Computed values

crystal, space group, theory, electron effective mass [m_e]
MgSn3O4, Pmm2, r²SCAN+D3(BJ), 0.41